DFT results

| formula | space group | functional | total magnetic moment per atom [μB/atom] |
|---|---|---|---|
| HgTe (mercury(II) telluride) | Pnma | r²SCAN+D4 | 0.00 |